## Ti at the Σ7 (321)[-111] symmetric tilt grain boundary in fcc Cu, one solute atom per 0.96 nm²
r2SCAN results
remark: only its sign was checked against measurements
ΔW_sep per solute atom (Rice-Wang), solute at the most stable site of either fracture surface, negative for embrittlement: 0.24 eV
change in work of separation per unit area (solute at its most stable site on either fracture surface): 0.04 J/m2

## interstitial N at the coincidence interface of Al-terminated θ-CuAl2(001) with TiN(001), one solute atom per 0.72 nm², matched at 1:4 surface cells, rotated by 0°, TiN strained by 0.3% and 0.3%
RPBE results
remark: the same calculation in r2SCAN missed its lab check; an idealized interface, with no sites tried inside the TiN
Rice-Wang change in work of separation per solute atom, solute on the CuAl2 fracture surface (negative if embrittling): -0.18 eV

## Mo at the (11-22)[1-100] symmetric tilt grain boundary in hcp Ru, one solute atom per 0.95 nm²
r2SCAN results
remark: only its sign was checked against measurements; the host has moments that may be an artifact
free-surface minus interface segregation energy per solute atom (Rice-Wang, negative = embrittling), with the solute at its as-cleaved surface site: 0.21 eV
solute-induced change in work of separation, without solute migration to a more stable surface site: 0.04 J/m2

## Ti substituting for Al at the metastable Σ5 (310)[001] symmetric tilt grain boundary in θ-CuAl2, one solute atom per 0.91 nm²
PBEsol results
remark: not checked against measurements
ΔW_sep per solute atom (Rice-Wang), solute at the most stable site of either fracture surface, negative for embrittlement: 0.60 eV

## Cu_Si at the (011) twin boundary of MnP-type NiSi, one solute atom per 0.66 nm²
r2SCAN results
remark: not checked against measurements
ΔW_sep per solute atom (Rice-Wang), solute at the most stable site of either fracture surface, negative for embrittlement: -0.16 eV
change in work of separation per unit area (solute at its most stable site on either fracture surface): -0.04 J/m2
E(solute at its most stable site on either fracture surface) − E(solute substituted in bulk NiSi): -0.06 eV

## O at the coincidence interface of Ir(111) with bcc Ta(110), one solute atom per 0.77 nm², matched at 6:5 surface cells, rotated by 19.5°, Ta strained by 0.8% and -1.3%
RPBE results
remark: the same calculation in r2SCAN missed its lab check; an idealized interface, with no sites tried inside the Ta; the conductor would break within itself first
Rice-Wang ΔW_sep per solute, solute retained on the cleaved Ir surface (< 0 embrittling): 1.39 eV

## Ti at the Σ11 (113)[1-10] symmetric tilt grain boundary in fcc Ir, one solute atom per 0.86 nm²
r2SCAN results
remark: only its sign was checked against measurements
ΔW_sep per solute atom (Rice-Wang), solute at the most stable site of either fracture surface, negative for embrittlement: -0.13 eV
change in work of separation per unit area (solute at its most stable site on either fracture surface): -0.02 J/m2

## Σ5 (310)[001] symmetric tilt coincidence-site-lattice boundary in CsCl-type NiAl with Si occupying the Al site, one solute atom per 0.78 nm²
RPBE results
remark: not checked against measurements
ΔW_sep per solute atom (Rice-Wang), solute at the most stable site of either fracture surface, negative for embrittlement: -0.27 eV

## H at the Σ7 (321)[-111] symmetric tilt grain boundary in fcc Rh, one solute atom per 0.81 nm²
RPBE results
remark: only its sign in r2SCAN was checked against measurements
free-surface minus interface segregation energy per solute atom (Rice-Wang, negative = embrittling), with the solute at its as-cleaved surface site: -0.49 eV

## interfacial H at coincident Mo(110)/TiN(001), one solute atom per 0.84 nm², matched at 12:10 surface cells, rotated by 26.2°, TiN strained by -1.9% and -4.1%
r2SCAN results
remark: this method missed its lab check; an idealized interface, with no sites tried inside the TiN; the fracture surfaces are metastable
Rice-Wang ΔW_sep per solute, solute retained on the cleaved Mo surface (< 0 embrittling): -0.67 eV
solute-induced change in work of separation, with the solute on the Mo side after fracture: -0.13 J/m2

## Si-site Ta at the (011) twin boundary in the C54 phase of TiSi2, one solute atom per 1.13 nm², with a the shortest axis and c the longest
r2SCAN results
remark: not checked against measurements; the fracture surfaces are metastable
ΔW_sep per solute atom (Rice-Wang), solute at the most stable site of either fracture surface, negative for embrittlement: -0.67 eV
change in work of separation per unit area (solute at its most stable site on either fracture surface): -0.09 J/m2
E(solute at its most stable site on either fracture surface) − E(solute substituted in bulk TiSi2): -0.77 eV

## Sn substitution for Si at the (112)[1-10] symmetric tilt GB in C11b-type MoSi2, one solute atom per 0.82 nm²
PBEsol results
remark: not checked against measurements
ΔW_sep per solute atom (Rice-Wang), solute at the most stable site of either fracture surface, negative for embrittlement: -1.23 eV

## W at the [-111] Σ13 (431) symmetric tilt grain boundary in bcc Mo, one solute atom per 1.01 nm²
r2SCAN results
remark: only its sign was checked against measurements
ΔW_sep per solute atom (Rice-Wang), solute at the most stable site of either fracture surface, negative for embrittlement: -0.01 eV
change in work of separation per unit area (solute at its most stable site on either fracture surface): 0.00 J/m2

## oxygen segregated at the Cu(111)∥Ru(0001) coincidence interface, one solute atom per 0.72 nm², matched at 13:12 surface cells, rotated by 16.1°, Ru strained by -2.7% and -2.7%
r2SCAN results
remark: this method missed its lab check; an idealized interface, with no sites tried inside the Ru; the conductor would break within itself first
Rice-Wang ΔW_sep per solute, solute retained on the cleaved Ru surface (< 0 embrittling): -2.18 eV
solute-induced change in work of separation, with the solute on the Ru side after fracture: -0.49 J/m2

## chlorine at the coincidence-lattice interface of molybdenum (110) with the (0001) face of β-phase Si3N4, one solute atom per 1.05 nm², matched at 15:2 surface cells, rotated by 19.5°, Si3N4 strained by 3.6% and 1.5%
r2SCAN results
remark: this method missed its lab check; an idealized interface, with no sites tried inside the Si3N4; the fracture surfaces are metastable; includes a transfer of charge that parted faces wouldn't have
Rice-Wang change in work of separation per solute atom, solute on the Si3N4 fracture surface (negative if embrittling): -2.68 eV
ΔW_sep (solute on the Si3N4 fracture surface): -0.41 J/m2

## interstitial O at the metastable form of the coincidence interface of RuAl(110) with O-terminated α-quartz SiO2(0001), one solute atom per 1.26 nm², matched at 10:6 surface cells, rotated by 0°, SiO2 strained by 1.1% and -1%
RPBE results
remark: the same calculation in r2SCAN missed its lab check; an idealized interface, with no sites tried inside the SiO2; the partner has distorted; the clean interface may be only metastable; the host has moments that may be an artifact; the interface was relaxed in a higher electronic state; the conductor would break within itself first; the fracture surfaces are metastable; the bare oxygen-rich face may have a lower form
Rice-Wang change in work of separation per solute atom, solute on the RuAl fracture surface (negative if embrittling): -1.10 eV

## O at the coincidence interface of Ru(0001) with TiN(001), one solute atom per 1.01 nm², matched at 16:11 surface cells, rotated by 4.3°, TiN strained by 3.1% and -0.2%
PBEsol results
remark: the same calculation in r2SCAN missed its lab check; an idealized interface, with no sites tried inside the TiN
Rice-Wang change in work of separation per solute atom, solute on the TiN fracture surface (negative if embrittling): -1.73 eV

## Au at the coincidence interface of Cu(111) with N-terminated TiN(111), one solute atom per 0.66 nm², matched at 4:3 surface cells, rotated by 30°, TiN strained by -2.4% and -2.4%
RPBE results
remark: the same calculation in r2SCAN missed its lab check; an idealized interface, with no sites tried inside the TiN
Rice-Wang ΔW_sep per solute, solute retained on the cleaved Cu surface (< 0 embrittling): -0.47 eV

## Ru segregant at the Ta-terminated Cu(111)/WC-type TaN(0001) coincidence interface, one solute atom per 0.66 nm², matched at 4:3 surface cells, rotated by 30°, TaN strained by -0.6% and -0.6%
RPBE results
remark: the same calculation in r2SCAN missed its lab check; an idealized interface, with no sites tried inside the TaN; the conductor would break within itself first
Rice-Wang ΔW_sep per solute, solute retained on the cleaved Cu surface (< 0 embrittling): 1.15 eV

## Ni_Al at the Σ3 (111)[1-10] STGB in CsCl-type RhAl, one solute atom per 0.61 nm²
r2SCAN results
remark: not checked against measurements; the fracture surfaces are metastable
free-surface minus interface segregation energy per solute atom (Rice-Wang, negative = embrittling), with the solute at its as-cleaved surface site: 0.71 eV
solute-induced change in work of separation, without solute migration to a more stable surface site: 0.19 J/m2
free-surface segregation energy ΔE_seg^FS in RhAl, relative to the solute on a substitutional bulk site, with the solute where cleavage leaves it (negative = segregation favored): 0.42 eV

## S at the Ir(111)‖3C-SiC(111) coincidence interface, SiC being Si-terminated, one solute atom per 0.77 nm², matched at 4:3 surface cells, rotated by 30°, SiC strained by 1.9% and 1.9%
PBEsol results
remark: the same calculation in r2SCAN missed its lab check; an idealized interface, with no sites tried inside the SiC; the conductor would break within itself first
Rice-Wang ΔW_sep per solute, solute retained on the cleaved Ir surface (< 0 embrittling): -3.84 eV

## nitrogen at the coincidence-lattice interface of copper (111) with the (0001) face of β-phase Si3N4, one solute atom per 0.50 nm², matched at 9:1 surface cells, rotated by 0°, Si3N4 strained by -0.3% and -0.3%
RPBE results
remark: the same calculation in r2SCAN missed its lab check; an idealized interface, with no sites tried inside the Si3N4; the conductor would break within itself first; the fracture surfaces are metastable
Rice-Wang ΔW_sep per solute, solute retained on the cleaved Cu surface (< 0 embrittling): 0.49 eV

## Cu replacing Si at the Σ5 (310) symmetric tilt boundary about [001] in fluorite-structured NiSi2, one solute atom per 0.92 nm²
PBEsol results
remark: not checked against measurements; the fracture surfaces are metastable; the cut leaves faces that lie above the crystal's plain ones
ΔW_sep per solute atom (Rice-Wang), solute at the most stable site of either fracture surface, negative for embrittlement: -0.41 eV

## P_Al at the Σ3 (111)[1-10] STGB in CsCl-type IrAl, one solute atom per 0.62 nm²
RPBE results
remark: not checked against measurements; the fracture surfaces are metastable
ΔW_sep per solute atom (Rice-Wang), solute at the most stable site of either fracture surface, negative for embrittlement: -1.71 eV

## interstitial C at the coincidence interface of Si-terminated CoSi2(111) with Si-terminated 3C-SiC(111), one solute atom per 1.10 nm², matched at 9:13 surface cells, rotated by 13.9°, SiC strained by 1.5% and 1.5%
r2SCAN results
remark: this method missed its lab check; an idealized interface, with no sites tried inside the SiC; includes a transfer of charge that parted faces wouldn't have
Rice-Wang change in work of separation per solute atom, solute on the SiC fracture surface (negative if embrittling): 0.33 eV
ΔW_sep (solute on the SiC fracture surface): 0.05 J/m2

## Ti at the coincidence interface of Cu(111) with Ti(0001), one solute atom per 0.66 nm², matched at 4:3 surface cells, rotated by 30°, Ti strained by -0.6% and -0.6%
RPBE results
remark: the same calculation in r2SCAN missed its lab check; an idealized interface, with no sites tried inside the Ti; the conductor would break within itself first
Rice-Wang ΔW_sep per solute, solute retained on the cleaved Ti surface (< 0 embrittling): 0.84 eV

## B at the coincidence interface of Rh(111) with Ta-terminated WC-type TaN(0001), one solute atom per 1.00 nm², matched at 16:13 surface cells, rotated by 13.9°, TaN strained by 1.5% and 1.5%
RPBE results
remark: the same calculation in r2SCAN missed its lab check; an idealized interface, with no sites tried inside the TaN; the conductor would break within itself first
Rice-Wang ΔW_sep per solute, solute retained on the cleaved Rh surface (< 0 embrittling): 0.02 eV

## Mn on the Co site at the Σ11 (113)[1-10] symmetric tilt grain boundary in fluorite CoSi2, one solute atom per 0.94 nm²
PBEsol results
remark: not checked against measurements; the fracture surfaces are metastable
ΔW_sep per solute atom (Rice-Wang), solute at the most stable site of either fracture surface, negative for embrittlement: -0.08 eV

## Σ5 (310)[001] symmetric tilt coincidence-site-lattice boundary in CsCl-type RuAl with Ag occupying the Ru site, one solute atom per 0.84 nm²
PBEsol results
remark: not checked against measurements
ΔW_sep per solute atom (Rice-Wang), solute at the most stable site of either fracture surface, negative for embrittlement: -1.03 eV

## C at the Σ7 (321)[-111] symmetric tilt grain boundary in bcc W, one solute atom per 0.94 nm²
r2SCAN results
remark: only its sign was checked against measurements
ΔW_sep per solute atom (Rice-Wang), solute at the most stable site of either fracture surface, negative for embrittlement: 0.12 eV
change in work of separation per unit area (solute at its most stable site on either fracture surface): 0.02 J/m2

## W at the coincidence interface of Ru(0001) with β-Si3N4(0001), one solute atom per 1.58 nm², matched at 25:3 surface cells, rotated by 30°, Si3N4 strained by 2.6% and 2.6%
RPBE results
remark: the same calculation in r2SCAN missed its lab check; an idealized interface, with no sites tried inside the Si3N4; includes a transfer of charge that parted faces wouldn't have
Rice-Wang change in work of separation per solute atom, solute on the Si3N4 fracture surface (negative if embrittling): 3.15 eV

## interstitial C at the coincidence interface of Al-terminated θ-CuAl2(001) with Ti(0001), one solute atom per 1.08 nm², matched at 3:15 surface cells, rotated by 15°, Ti strained by 0.1% and -3.6%
PBEsol results
remark: the same calculation in r2SCAN missed its lab check; an idealized interface, with no sites tried inside the Ti; the partner has distorted; the interface was relaxed in a higher electronic state; the conductor would break within itself first
Rice-Wang ΔW_sep per solute, solute retained on the cleaved Ti surface (< 0 embrittling): 0.18 eV